Calculated properties

At the PBEsol ΔSCF on r²SCAN+rVV10 geometries level, a Si atom (bonded to 3 Cl and Si, and to O of the surface) of intact adsorbed Si2Cl6 on clean (-111)-oriented monoclinic HfO2 surface (coverage 0.76 per nm²) (remark: its lab check passed, but had no case like this; at best metastable, as a reacted form is lower) shows a core-level Si 2p3/2 binding energy (from the vacuum level of the adsorbate-free surface, calibrated to one measured line) of 107.35 eV. According to HSE06 on r²SCAN+rVV10 geometries, a free-standing (101) slab of polar orthorhombic (Pca21) Hf0.5Zr0.5O2 with 6 cation layers (polar axis c, Hf and Zr in alternate planes, with 1 × (OH⁻ added on the positive face and H⁺ added on the negative face) per 37 Å² cell) (remark: not checked against measurements; the bare film is only metastable) has an energy change from the bare film (per pair of charges put on the faces, taking up H2O, negative if favorable) of -2.330 eV. At the HSE06 on r²SCAN geometries level, an extra Ir atom in phosphosilicate glass with one P to eight Si (charge 0, mean over cells) (remark: not checked against measurements; the glass is a bond-switching model; a lower path may be missing) shows a barrier to migrate 10 Å from its lowest site of 2.68 eV. At the LAK on r²SCAN geometries level, a Ga atom (bonded to 5 O; to 4 O without the defect; 3.71 Å from the defect) at interstitial H (charge -1; as a hydroxyl; nearest metals Zn at 2.4 Å, Ga at 2.5 Å, Ga at 2.6 Å, Zn at 2.7 Å and Ga at 3.0 Å) in amorphous gallium zinc oxide with an atomic Ga:Zn ratio of 1:1 (remark: such values missed their lab check; a learned potential made the glass; metals trap two of the electrons; includes a lasting rearrangement of the glass) shows a quadrupole coupling C_Q of ⁷¹Ga of 12.8 MHz. At the HSE06 on r²SCAN geometries level, C-doped BAs (F-43m, 3.12% of As sites substituted, 1.1×10²¹ cm⁻³) (periodic array of neutral dopants, at the undoped r2SCAN lattice, no spin-orbit coupling) (remark: this method missed its lab check) shows a computed change in the band gap on doping (between the host-like band edges) of -0.039 eV. At the HSE06 on r²SCAN geometries level, an O atom (bonded to 3 In; 3.41 Å from the defect) at an O vacancy (charge 0; the missing O was bonded to 2 In and 2 Zn; nearest metals Zn at 1.8 Å, In at 1.9 Å, Zn at 2.1 Å, In at 2.4 Å and Ga at 3.4 Å) in In-Ga-Zn oxide (amorphous, 4:2:3 metal atomic ratio) (remark: such values missed their lab check; a learned potential made the glass) shows a quadrupole coupling C_Q of ¹⁷O of 5.58 MHz. At the harmonic transition-state theory on rev-vdW-DF2 level, the reaction TaCp(CO)2* → TaCp(CO)* + CO* on N-terminated ε-TaN(10-11) (remark: this method missed its lab check on barriers; a pose with a barely broken bond is lower) shows a log10 of the forward rate constant in s⁻¹ (200 °C) of 12.3, a log10 of the forward rate constant in s⁻¹ (300 °C) of 12.4 and a log10 of the forward rate constant in s⁻¹ (400 °C) of 12.4. At the optB88-vdW//rev-vdW-DF2 level, the reaction SiH3N(CH3)2* → SiH2N(CH3)2* + H* on Si-terminated PtSi(011) (axes b < a < c) precovered with 6.3 Cl per nm² (1.58 nm² cell) (remark: the same calculation in rev-vdW-DF2 missed its lab check on clean surfaces' barriers; it binds differently on the clean surface) shows an energy of the transition state less that on the clean surface, both relative to the gas of 1.51 eV. At the r2SCAN level, interstitial O near the interface of amorphous HfO2 on amorphous InGa3Zn2O8 (0.7 Å into the amorphous HfO2 from interface 1, bonded to 1 O at charge +2, bonded to 2 Hf + 2 Zn at charge -2) (remark: one site in one model; the glass itself may hold the carrier; includes a wider rearrangement of the stack; not converged with the cell's size; its depth differs with its charge; the same calculation in HSE06 missed its lab check) shows a transition level above valence band of amorphous InGa3Zn2O8 (+1/0) of 0.66 eV. According to harmonic transition-state theory on RPBE//rev-vdW-DF2, N2H4(ads) → 2 NH2(ads) on Mo(321) with 6.3 preadsorbed Br atoms per nm² (1.11 nm² cell) has a log10 of the forward rate constant in s⁻¹ (200 °C) of 7.7, a log10 of the forward rate constant in s⁻¹ (300 °C) of 8.7, a log10 of the forward rate constant in s⁻¹ (400 °C) of 9.3 and a log10 of the backward rate constant in s⁻¹ (300 °C, per site at unit coverages) of -16.8. According to r²SCAN-D4/SMD//B3LYP-D4, wet-chemical oxidation of the Ge–Ge bond in the germanium model Ge(OH)F2-GeH3 with aqueous H2O2 as the oxidant (3 further explicit waters, etchant at 1 mol/L, multistep oxidation) (remark: this method missed its lab check; in ωB97M-V/SMD it lies below a neighboring minimum, so is no barrier from that side) has a Gibbs energy of the second transition state relative to the separated reactants (H transfer, 25 °C) of 24.6 kJ/mol. According to transition-state theory on HSE06-D3(BJ)//r²SCAN+rVV10, the reaction O-Sc(C5H5)2* + O3 → O-Sc(C5H5)(C5H5O3)* (oxidant's insertion; following O-H* + ScCp3 → O-Sc(C5H5)2* + CpH; the grafted Sc is bonded to one O and one OH of the surface) on α-cristobalite SiO2(101) with 4.9 single silanols per nm² (1.63 nm² cell) (remark: not checked against measurements; its electronic state is in doubt; one determinant describes ozone poorly) has a log10 of the rate constant of crossing the barrier in s⁻¹ (from the adsorbed state, 100 °C) of 9.1, a log10 of the rate constant of crossing the barrier in s⁻¹ (from the adsorbed state, 200 °C) of 9.7, a log10 of the rate constant of crossing the barrier in s⁻¹ (from the adsorbed state, 300 °C) of 10.1 and a log10 of the rate constant of crossing the barrier in s⁻¹ (from the adsorbed state, 400 °C) of 10.3. At the r²SCAN+rVV10 level, one Al adatom on the W(110) surface biaxially compressed by 1.5% (remark: this method missed its lab check on metal adatoms) shows an adsorption energy from the free atom (negative if bound) of -4.264 eV. According to r²SCAN on r²SCAN+rVV10 geometries, an In atom (in CH3In; bonded to C, and to 3 Pd of the surface) of reacted InMe3 (split into CH3In (on Pd) and 2 × CH3 (on Pd)) on clean Pd(111) surface (coverage 0.95 per nm²) (remark: other products may be lower) has a Bader charge of In (ground state) of 0.93 e, a Bader charge of In (with the core hole, counting its charge) of 1.00 e and an adsorbate's gain of Bader electrons with the core hole (which overstates the charge transfer) of 0.94. According to rev-vdW-DF2//r²SCAN+rVV10, the etch step *AlF2 + HCl(g) → *AlF2-Cl + H (on 1 O) (HCl splitting its H-Cl bond) on fluorinated α-Al2O3(0001), with 5.1 terminal F and 5.1 bridging F per nm² (1.37 nm² cell) (remark: not checked against measurements) has an activation barrier (from the adsorbed state) of 0.66 eV, a transition-state energy (relative to the separated reactants) of 0.29 eV, a reverse barrier of 0.53 eV and an overall barrier (largest rise from any state to a later one) of 0.66 eV. According to HSE06 ΔSCF, an In atom (bonded to 5 O at 2.04 to 2.44 Å and 1 F at 2.30 Å; bonded to the added F; 1.3 Å into the amorphous InGaZnO4 from the interface) at an O vacancy with added F (charge +1; 0.5 Å into the amorphous SiO2 from the interface) in a stack of simulation model 2 of a non-crystalline SiO2 layer over non-crystalline InGaZnO4 (remark: atoms' shifts narrowly missed their lab check; one small model of the interface; includes a wider rearrangement of the stack) has a core-level In 3d binding-energy shift (relative to the mean line inside the amorphous InGaZnO4 without the defect) of 0.96 eV.